Simulation summary

CsKPbF₆ [#156], ε_biax = -1% in the (0001) plane by PBEsol+D3 → calculated Eg^dir 3.815 eV